When the reaction O-H* + Ru(EtCp)2 → O-Ru(EtCp)* + EtCpH (Ru(EtCp)2 = bis(ethylcyclopentadienyl)ruthenium) at a full inhibitor layer of (diethylamino)trimethylsilane (bound by SiMe3(NEt2) + H* → SiC3H9* + C4H11N; 2.8 per nm²), less one molecule per cell, on amorphous SiO$_{2}$ film surface with an areal OH density of 4.1/nm² (at a gas pressure of 10 Pa, in a 1.45 nm² simulation cell) is calculated with transition-state theory on ωB97M-V//r2SCAN+rVV10 (remark: not checked against measurements; one patch of a glass that a learned potential made; the slab has a lower form; with estimated vibrations), the Arrhenius activation energy of the reaction from the adsorbed state (250 °C) is 2.66 eV, the log10 of the rate constant of the reaction from the adsorbed state in s⁻¹ (250 °C) is -14.5, the log10 of the reverse rate constant in s⁻¹ (250 °C) is 4.9, the Arrhenius activation energy of desorption of the gaseous product (250 °C) is 1.01 eV, the log10 of the rate constant of desorption of the gaseous product in s⁻¹ (250 °C) is 8.0 and the log10 of the reaction probability per collision (250 °C) is -24.9.